Computed values

Task: estimate the r2SCAN+rVV10 result for the Ti3AlN(110) (Pm-3m)/AlWO4(20-1) (C2/m) interface.
Answer: minimum distance across the interface d_min 2.11 angstrom and interface dipole potential -2.12 eV

Q: What does r2SCAN+rVV10 give for the Pt2Si(112) (I4/mmm)/BiFeO3(11-20) (R3c) interface?
A: The minimum distance across the interface d_min is 1.69 angstrom and the interface dipole potential is 0.58 eV.